* NiLaMg2Ba (P4/mmm, No. 123): PBEsol+DMFT theoretical energy gap 0.0 eV
* Cu7Ru (Fm-3m, No. 225): LDA (VWN) theoretical energy gap 0.0 eV
* Mg2RhAl3 (R-3m): HSE03 theoretical energy gap 0.0 eV
* Y2Ru2O7 (Fd-3m): r²SCAN theoretical energy gap 0.0 eV
* CO2-III (Cmce, No. 64), at 2 GPa: RS-DDH theoretical energy gap 11.4 eV
* C10H11NTe (P-1, No. 2), at 4 GPa: HSE06+D3(BJ) theoretical energy gap 3.3 eV
* SnInAgTe4 (I-4, No. 82): HSE theoretical energy gap 1.4 eV
* C12H12N2Po2 (P-1, No. 2): DFT-LDA theoretical energy gap 0.8 eV
* Ga2AlB2N5 (Imm2), +1.8% shear strain between [010] and [001]: HSE theoretical energy gap 4.2 eV
* Ru8Mn4SbAs3 (Pm-3m, No. 221), -1.5% uniaxial strain along [001]: GGA-PBEsol theoretical energy gap 0.0 eV
* C7H10O5 (P21, No. 4), at 2 GPa: DD-RSH-CAM theoretical energy gap 9.3 eV
* C14H4Cl6N4 (P-1, No. 2): DD-RSH-CAM theoretical energy gap 4.6 eV
* NS2 (P42nm, No. 102): optB88-vdW theoretical energy gap 1.4 eV
* CrCaBr6 (R-3, No. 148): HSE (remark: doubtful: the run may have ended in a false, metastable or unconverged electronic or spin state) theoretical energy gap 0.0 eV
* SrInAlS4 (P4/nbm): HSE theoretical energy gap 3.3 eV
* Ga2In3P4As (I-4m2, No. 119): HSEsol theoretical energy gap 1.3 eV